{"compound": "Ir(111) with one fcc-bound O atom per four top-layer Ir atoms (2×2 periodicity)", "system": "C atom (bonded to 2 H, N and C; one of 2 alike) of intact adsorbed HNEt2, coverage = 0.98/nm2", "method": "r2SCAN on r2SCAN+rVV10 geometries", "ground-state Bader charge of C [e]": 0.30, "C Bader charge (core-hole state, incl. hole charge) [e]": -0.78, "adsorbate's uptake of Bader electrons in response to core ionisation (overstates the charge transfer)": 0.35}
{"compound": "pristine Au(111)", "system": "C atom (in C3H9Si; bonded to 3 H and Si; one of 3 alike) of the adsorbed product of the step SiMe3(NMe2) → SiMe3* + NMe2*, coverage = 0.86/nm2", "method": "r2SCAN on r2SCAN+rVV10 geometries", "remark": "the real surface's full reconstruction is left out; the product may have lower forms", "ground-state Bader charge of C [e]": -0.73, "C Bader charge (core-hole state, incl. hole charge) [e]": -1.41, "adsorbate's uptake of Bader electrons in response to core ionisation (overstates the charge transfer)": 0.58}
{"compound": "a-InGaZnO₄ functionalized with OH at 6.9 groups/nm²", "system": "C atom (in C6H16N2Zr; bonded to 2 H, N and C; one of 2 alike) of the adsorbed product of the step O-H* + O-Zr(NEtMe)3* → (O)2Zr(NEtMe)2* + HNEtMe (earlier: Zr(NEtMe)4 binds at O-H and loses NEtMe as HNEtMe), coverage = 0.86/nm2", "method": "r2SCAN on r2SCAN+rVV10 geometries", "remark": "one small patch, and a learned potential made the glass; the surface is metastable, as it has a lower form; the product may have lower forms", "ground-state Bader charge of C [e]": 0.53, "C Bader charge (core-hole state, incl. hole charge) [e]": -0.69, "adsorbate's uptake of Bader electrons in response to core ionisation (overstates the charge transfer)": 0.14, "range of initial-state C 1s core-level shifts among like atoms (max − min) [eV]": 0.07}
{"compound": "hydroxylated bixbyite In₂O₃(111) surface with 3.4 bridging OH groups per nm²", "system": "C atom (in CHO2; bonded to H and 2 O) of reacted HCOOH (split into CHO2 (on In) and H (on O)), coverage = 0.56/nm2", "method": "r2SCAN on r2SCAN+rVV10 geometries", "remark": "other products may be lower; less sure, as electrons probably drifted into a level that the hole pulls down", "C Bader charge (core-hole state, incl. hole charge) [e]": 0.49, "adsorbate's uptake of Bader electrons in response to core ionisation (overstates the charge transfer)": 0.37}
{"compound": "a-HfO₂ functionalized with OH at 6.7 groups/nm²", "system": "C atom (bonded to 3 H and F) of intact adsorbed CH3F, coverage = 0.84/nm2", "method": "r2SCAN on r2SCAN+rVV10 geometries", "remark": "one small patch, and a learned potential made the glass", "ground-state Bader charge of C [e]": 0.48}
{"compound": "Si(110) slab with every first-layer Si singly terminated by H", "system": "C atom (in CH3O2; bonded to 2 H and 2 O) of reacted HCOOH (turned into CH3O2 (with H from the slab, on Si)), coverage = 0.80/nm2", "method": "r2SCAN on r2SCAN+rVV10 geometries", "remark": "other products may be lower", "ground-state Bader charge of C [e]": 1.12, "C Bader charge (core-hole state, incl. hole charge) [e]": -0.05, "adsorbate's uptake of Bader electrons in response to core ionisation (overstates the charge transfer)": 0.18}
{"compound": "(111)-oriented TiN with O on every N site of the next growth layer and H attached to one of every three such O atoms", "system": "C atom (in C2H6Al; bonded to 3 H and Al; C-Al 1.99 Å) of the adsorbed product of the step O-H* + AlMe3 → O-AlMe2* + CH4, coverage = 1.08/nm2", "method": "r2SCAN on r2SCAN+rVV10 geometries", "remark": "an idealized termination; the product may have lower forms; the hole is probably overscreened in this small cell", "C Bader charge (core-hole state, incl. hole charge) [e]": -1.36, "adsorbate's uptake of Bader electrons in response to core ionisation (overstates the charge transfer)": 0.22}
{"compound": "pristine W(110)", "system": "C atom (bonded to H, 2 C and Ru; C-C 1.44 to 1.51 Å, C-Ru 2.15 Å; one of 2 alike) of intact adsorbed (benzene)(1,3-cyclohexadiene)ruthenium, coverage = 0.88/nm2", "method": "r2SCAN on r2SCAN+rVV10 geometries", "remark": "partly dissociated, with a bond stretched by over 18%", "ground-state Bader charge of C [e]": -0.14, "C Bader charge (core-hole state, incl. hole charge) [e]": -1.13, "adsorbate's uptake of Bader electrons in response to core ionisation (overstates the charge transfer)": 0.91, "range of initial-state C 1s core-level shifts among like atoms (max − min) [eV]": 0.20}
{"compound": "pristine Si₀.₅Ge₀.₅(100) with buckled dimers in a p(2×2) arrangement", "system": "C atom (bonded to H and 2 C; one of 5 alike) of intact adsorbed aniline, coverage = 0.82/nm2", "method": "r2SCAN on r2SCAN+rVV10 geometries", "remark": "one random arrangement of the alloy", "ground-state Bader charge of C [e]": 0.02, "range of initial-state C 1s core-level shifts among like atoms (max − min) [eV]": 0.19}
{"compound": "α-cristobalite SiO2(101) with 4.9 single silanols per nm²", "system": "C atom (in C5H5O3Ru; bonded to H, O and 2 C; one of 2 alike) of the adsorbed product of the step O-Ru(C5H5)* + O3 → O-Ru(C5H5O3)* (earlier: RuCp2 binds at O-H and loses Cp as CpH), coverage 0.61 per nm²", "method": "r2SCAN on r2SCAN+rVV10 geometries", "remark": "the product may have lower forms", "ground-state Bader charge of C [e]": 0.44, "C Bader charge (core-hole state, incl. hole charge) [e]": -0.56, "adsorbate's uptake of Bader electrons in response to core ionisation (overstates the charge transfer)": 0.15}
{"compound": "pristine Mo(110)", "system": "C atom (bonded to 3 H and C; one of 12 alike) of intact adsorbed Hf(OtBu)4, coverage = 0.65/nm2", "method": "r2SCAN on r2SCAN+rVV10 geometries", "ground-state Bader charge of C [e]": 0.06, "C Bader charge (core-hole state, incl. hole charge) [e]": -1.12, "adsorbate's uptake of Bader electrons in response to core ionisation (overstates the charge transfer)": 0.53, "range of initial-state C 1s core-level shifts among like atoms (max − min) [eV]": 0.82}
{"compound": "pristine (010) facet of β-phase Ga₂O₃", "system": "C atom (bonded to 3 H and N; one of 2 alike) of intact adsorbed SiMe3(NMe2), coverage = 0.73/nm2", "method": "r2SCAN on r2SCAN+rVV10 geometries", "remark": "the surface is metastable, as it has a lower form", "ground-state Bader charge of C [e]": 0.22, "C Bader charge (core-hole state, incl. hole charge) [e]": -0.82, "adsorbate's uptake of Bader electrons in response to core ionisation (overstates the charge transfer)": 0.13, "range of initial-state C 1s core-level shifts among like atoms (max − min) [eV]": 0.24}
{"compound": "pristine Pt(111)", "system": "C atom (bonded to O and Mo, and to Pt of the surface; one of 3 alike) of intact adsorbed Mo(CO)6, coverage = 0.94/nm2", "method": "r2SCAN on r2SCAN+rVV10 geometries", "remark": "at best metastable, as a reacted form is lower", "ground-state Bader charge of C [e]": 0.90, "C Bader charge (core-hole state, incl. hole charge) [e]": 0.23, "adsorbate's uptake of Bader electrons in response to core ionisation (overstates the charge transfer)": 1.06}
{"compound": "bare (010) surface of NiSi (space group Pnma, b < a and b < c)", "system": "C atom (bonded to 3 F, and to Si of the surface) of intact adsorbed CF3, coverage = 0.89/nm2", "method": "r2SCAN on r2SCAN+rVV10 geometries", "remark": "the thin slab distorts; the surface is metastable, as it has a lower form; at best metastable, as a reacted form is lower", "ground-state Bader charge of C [e]": 1.26, "C Bader charge (core-hole state, incl. hole charge) [e]": 0.68, "adsorbate's uptake of Bader electrons in response to core ionisation (overstates the charge transfer)": 0.40}
{"compound": "4H-SiC", "space_group": "P6₃mc", "system": "Ga(Si)–B(Si), 4H phase, q = 0, Si lattice site with 4 Si–C distances of 1.89–1.90 Å", "method": "r2SCAN meta-GGA", "Bader charge of one C atom 3.3 Å from the defect center [e]": -2.50, "Bader charge of one C atom 3.4 Å from the defect center [e]": -2.23, "average Bader charge of 2 Si atoms 3.4 Å from the defect center [e]": 2.76, "Bader charge of one Si atom 4.0 Å from the defect center [e]": 2.75, "Bader charge of one Si atom 4.1 Å from the defect center [e]": 2.75, "Bader charge of one C atom 6.0 Å from the defect center [e]": -2.72}
{"compound": "pristine Cu(111)", "system": "C atom (in C8H13Pt; bonded to H, 2 C and Pt; one of 4 alike) of the adsorbed product of the step Pt(MeCp)Me3 → Pt(MeCp)Me2* + Me*, coverage = 1.14/nm2", "method": "r2SCAN on r2SCAN+rVV10 geometries", "remark": "the product may have lower forms; the hole is probably overscreened in this small cell; a charge-transfer final state, so the main line may lie higher", "C Bader charge (core-hole state, incl. hole charge) [e]": -1.22, "adsorbate's uptake of Bader electrons in response to core ionisation (overstates the charge transfer)": 0.71}
{"compound": "clean Ge(100)-p(2×2) surface with asymmetric dimers", "system": "C atom (in C2H6N; bonded to 3 H and N; one of 2 alike) of the adsorbed product of the step Ta(NMe2)5 → Ta(NMe2)4* + NMe2*, coverage = 0.78/nm2", "method": "r2SCAN on r2SCAN+rVV10 geometries", "remark": "the product may have lower forms", "ground-state Bader charge of C [e]": 0.34, "C Bader charge (core-hole state, incl. hole charge) [e]": -0.77, "adsorbate's uptake of Bader electrons in response to core ionisation (overstates the charge transfer)": 0.21}
{"compound": "Mo-Al compound Mo₃Al", "space_group": "Pm-3n", "system": "migration of the C interstitial, C surrounded by 3 Mo and 2 Al at the rate-determining saddle point for three-dimensional diffusion", "method": "r2SCAN meta-GGA", "partial charge on carbon from Bader analysis [e]": -1.76, "Bader atomic volume of carbon [Å^3]": 11.1}
{"compound": "bare Ta(110)", "system": "C atom (bonded to H and 2 C, and to Ta of the surface) of intact adsorbed pyridine, coverage 0.81 per nm²", "method": "r2SCAN on r2SCAN+rVV10 geometries", "ground-state Bader charge of C [e]": -0.20, "C Bader charge (core-hole state, incl. hole charge) [e]": -1.27, "adsorbate's uptake of Bader electrons in response to core ionisation (overstates the charge transfer)": 0.85}
{"compound": "hydroxylated rutile-phase SnO₂(110) with 4.7 on-top OH and 4.7 bridging OH per square nanometre", "system": "C atom (in C2H3O2; bonded to 3 H and C) of the adsorbed product of the step OH* + AcOH → OAc* + H2O, coverage = 0.78/nm2", "method": "r2SCAN on r2SCAN+rVV10 geometries", "remark": "the product may have lower forms", "ground-state Bader charge of C [e]": 0.01, "C Bader charge (core-hole state, incl. hole charge) [e]": -1.11, "adsorbate's uptake of Bader electrons in response to core ionisation (overstates the charge transfer)": 0.14}
{"compound": "pristine (0001) facet of β-phase Si₃N₄", "system": "C atom (in C2F3; bonded to 2 F and C, and to Si of the surface) of reacted hexafluorobutadiene (split into C2F3 (on N and Si), C2F2 (on N and Si) and F (on Si)), coverage = 0.67/nm2", "method": "r2SCAN on r2SCAN+rVV10 geometries", "remark": "the surface is metastable, as it has a lower form; other products may be lower; less sure, as electrons probably drifted into a level that the hole pulls down", "C Bader charge (core-hole state, incl. hole charge) [e]": 0.09, "adsorbate's uptake of Bader electrons in response to core ionisation (overstates the charge transfer)": 0.51}
{"compound": "wurtzite ZnO(10-10) hydroxylated to 3.0 terminal and 3.0 bridging OH plus 3.0 adsorbed H₂O per nm²", "system": "C atom (in C2H3O2; bonded to 2 O and C) of reacted acetic acid (split into C2H3O2 (on Zn) and H (on O)), coverage = 0.75/nm2", "method": "r2SCAN on r2SCAN+rVV10 geometries", "remark": "other products may be lower; less sure, as electrons probably drifted into a level that the hole pulls down", "C Bader charge (core-hole state, incl. hole charge) [e]": 0.45, "adsorbate's uptake of Bader electrons in response to core ionisation (overstates the charge transfer)": 0.27}
{"compound": "bare InAs(110)", "system": "C atom (in C2H6Al; bonded to 3 H and Al; C-Al 1.95 Å) of the adsorbed product of the step AlMe3 → AlMe2* + Me*, coverage 0.64 per nm²", "method": "r2SCAN on r2SCAN+rVV10 geometries", "remark": "the product may have lower forms", "ground-state Bader charge of C [e]": -0.69, "C Bader charge (core-hole state, incl. hole charge) [e]": -1.36, "adsorbate's uptake of Bader electrons in response to core ionisation (overstates the charge transfer)": 0.22}
{"compound": "pristine Al(111)", "system": "C atom (bonded to 2 H and C, and to Al of the surface; one of 2 alike) of intact adsorbed C2H4, coverage = 0.91/nm2", "method": "r2SCAN on r2SCAN+rVV10 geometries", "ground-state Bader charge of C [e]": -0.65, "C Bader charge (core-hole state, incl. hole charge) [e]": -1.31, "adsorbate's uptake of Bader electrons in response to core ionisation (overstates the charge transfer)": 0.53}
{"compound": "pristine Ru(0001)", "system": "C atom (bonded to 2 H, N and C) of intact adsorbed (3-aminopropyl)triethoxysilane, coverage = 0.63/nm2", "method": "r2SCAN on r2SCAN+rVV10 geometries", "ground-state Bader charge of C [e]": 0.32, "C Bader charge (core-hole state, incl. hole charge) [e]": -0.78, "adsorbate's uptake of Bader electrons in response to core ionisation (overstates the charge transfer)": 0.48}
{"compound": "added carbon atom in amorphous Mo₂C", "system": "in one cell, at the highest saddle of the easiest endless path, with nearby atoms Mo 1.91, Mo 1.98, Mo 2.14, Mo 2.15, C 2.18 Å away", "method": "r2SCAN meta-GGA", "remark": "a learned potential made the glass", "AIM charge of C [e]": -1.23, "approximate partial volume of C [Å^3]": 8.0, "greatest distance moved by a host atom (one of the molybdenum atoms) [angstrom]": 0.50}
{"compound": "amorphous Ta2O5 with 4.7 OH per nm²", "system": "C atom (in CH3AlCl; bonded to 3 H and Al) of the adsorbed product of the step O-H* + AlMe2Cl → O-AlMeCl* + CH4, coverage 0.79 per nm²", "method": "r2SCAN on r2SCAN+rVV10 geometries", "remark": "one small patch, and a learned potential made the glass; the surface is metastable, as it has a lower form; the product may have lower forms", "ground-state Bader charge of C [e]": -0.73, "C Bader charge (core-hole state, incl. hole charge) [e]": -1.33, "adsorbate's uptake of Bader electrons in response to core ionisation (overstates the charge transfer)": 0.10}
{"compound": "OH-terminated m-ZrO₂(-111) (4.5 bridging OH nm⁻²)", "system": "C atom (in C7H10NZr; bonded to H, 2 C and Zr; one of 5 alike) of the adsorbed product of the step O-Zr(C5H5)(NMe2)2* → O-Zr(C5H5)(NMeCH2)* + HNMe2 (earlier: ZrCp(NMe2)3 binds at O-H and loses NMe2 as HNMe2), coverage = 0.75/nm2", "method": "r2SCAN on r2SCAN+rVV10 geometries", "remark": "the product may have lower forms", "ground-state Bader charge of C [e]": -0.13, "C Bader charge (core-hole state, incl. hole charge) [e]": -1.28, "adsorbate's uptake of Bader electrons in response to core ionisation (overstates the charge transfer)": 0.18, "range of initial-state C 1s core-level shifts among like atoms (max − min) [eV]": 0.11}
{"compound": "hydroxylated α-Al₂O₃(0001) termination with 15.3 μ-OH/nm²", "system": "C atom (bonded to 3 H and O; one of 3 alike) of intact adsorbed Al(OMe)3, coverage = 0.73/nm2", "method": "r2SCAN on r2SCAN+rVV10 geometries", "ground-state Bader charge of C [e]": 0.52, "C Bader charge (core-hole state, incl. hole charge) [e]": -0.55, "adsorbate's uptake of Bader electrons in response to core ionisation (overstates the charge transfer)": 0.09, "range of initial-state C 1s core-level shifts among like atoms (max − min) [eV]": 0.22}
{"compound": "AlN(10-10) with one NH₂ on each surface Al atom and one H on each surface N atom", "system": "C atom (bonded to 3 H and N; one of 8 alike) of intact adsorbed Hf(NMe2)4, coverage = 1.08/nm2", "method": "r2SCAN on r2SCAN+rVV10 geometries", "ground-state Bader charge of C [e]": 0.40, "C Bader charge (core-hole state, incl. hole charge) [e]": -0.74, "adsorbate's uptake of Bader electrons in response to core ionisation (overstates the charge transfer)": 0.09, "range of initial-state C 1s core-level shifts among like atoms (max − min) [eV]": 0.69}